Task: estimate the RPBE on rescaled r2SCAN geometries result for a free-standing 1.21 nm thick (110) film of Rh in Fm-3m (9 atomic layers, with 9.8 H atoms/nm² adsorbed in an ordered layer on the top face) (remark: not checked against measurements).
Answer: E_ads per H atom (vs. ½ H2, negative = exothermic, ZPE excluded) -0.34 eV